When PbHfS$_{3}$Te [P3m1, trigonal] (on the lattice of HfSnS3Te) is calculated with HSE06, the theoretical band gap is 0.00 eV.

We ran PBEsol on ScNbO$_{4}$ (scandium orthoniobate) [I4$_{1}$/a, tetragonal] and found that its directional harmonic mean hole mass ⟨1/m$_{h}$*⟩⁻¹ is 1.703 m₀.